Simulation summary

Cd3HgS2Te2 (Cm, monoclinic) by LAK => hole mass (harmonic mean over directions) 0.238 m_e
SSe3W2 (C2/m, monoclinic), 2D slab, 2 monolayers by DFT-LDA => hole mass (harmonic mean over directions) 1.145 m_e